{"formula": "amorphous InGaZnO4 of low density (4.75 g/cm³)", "case": "O atom (bonded to 1 Ga and 2 Zn; 3.65 Å from the defect) at interstitial H (charge -1; as a hydroxyl; nearest metals Ga at 2.6 Å, In at 2.9 Å, In at 3.0 Å, Ga at 3.8 Å and Zn at 3.8 Å)", "xc": "DFT-r2SCAN", "remark": "not checked against measurements; a learned potential made the glass; metals trap two of the electrons, and in HSE06 such forms are almost never as stable as charge +1; without the cell's charged background, about 0.2 eV higher per unit of positive charge; with the core hole its sign may differ", "initial-state ΔBE(O 1s) vs. the O mean in the defect-free film [eV]": -0.26, "change in the atom's initial-state O 1s binding energy on introducing the defect [eV]": -0.24}